- C2 Hf1 Ta1 (space group No. 115): MS2 (remark: doubtful: it includes the strain energy of another functional's geometry) mixing energy relative to HfC and TaC in the F-43m structure -34.45 meV/atom